Within DFT-r2SCAN, a sheet of NbOI$_{2}$-type NbOClI, Cl side up and I side down (relaxed from a polar start) (remark: not checked against measurements) is found to have an effective charge from the dipole moment per metal atom divided by its polar displacement of 9.6 e.
1L SiGeSeTe (SnS-type, top Si/Te, bottom Ge/Se) (relaxed from a polar start) was studied in DFT (LDA) (remark: not checked against measurements; another form is lower than the polar one), where its effective charge from the dipole moment per metal atom divided by its polar displacement equals 7.3 e.